Computed values

With PET-OMat-S (machine-learned potential), we obtain for Pt$_\text{Au}$ in hexagonal BaAuCu in P$\bar{6}$m2, no. 187 (1 of 8 replaced) a substitution energy E$_{sub}$ of -0.02 eV.

With WC, we obtain for Zn substituting for Al in CaCuAl in P31m (1 in 9) (remark: doubtful: it includes the strain energy of another functional's geometry) a substitution energy E$_{sub}$ of 0.40 eV.